compound  space group  system  functional  remark  result
O₅TaV  P2₁/c  cobalt atom occupying a tantalum lattice site, Wyck. 4e, frac. coords [0.06, 0.25, 0.36]  r²SCAN with HSE06 band edges  -  ε(2+/−) − Ev 1.23 eV; Ec − ε(2+/−) 2.37 eV
Cu₃PS₂Se₂  Pmn2₁  nickel atom occupying a copper lattice site, Wyck. 4b, frac. coords. 0.25 0.34 0.46  HSE06  -  ε(+/0) − Ev 0.11 eV; Ec − ε(+/0) 1.46 eV
zinc-blende InN  -  silicon atom occupying a nitrogen lattice site  r²SCAN with HSE06 band edges  further charges may be stable  ε(3+/2+) − Ev 0.42 eV; Ec − ε(3+/2+) 0.05 eV; ε(2+/+) − Ev 0.45 eV; Ec − ε(2+/+) 0.02 eV; ε(+/0) − Ev 0.46 eV; Ec − ε(+/0) 0.01 eV
As₂O₆Pb  P3̄1m  molybdenum atom occupying an arsenic lattice site  DD-RSH-CAM  -  ε(0/−) − Ev 3.06 eV; Ec − ε(0/−) 1.89 eV
Bi₂MgSe₄  R3̄m  tin atom occupying a bismuth lattice site  DD-RSH-CAM  further charges may be stable  ε(+/−) − Ev 0.49 eV; Ec − ε(+/−) 0.72 eV
GeTe₆Ti  C2/m  hydrogen interstitial  HSE06  further charges may be stable  ε(+/−) − Ev 0.47 eV; Ec − ε(+/−) 0.09 eV
AgS₃Ta  Cmcm  tungsten atom occupying a tantalum lattice site  HSE06  further charges may be stable  ε(+/0) − Ev 0.13 eV; Ec − ε(+/0) 0.26 eV
CuInSe₄Zn₂  I4̄2m  magnesium atom occupying an indium lattice site  HSE06  further charges may be stable  ε(0/−) − Ev 0.06 eV; Ec − ε(0/−) 1.37 eV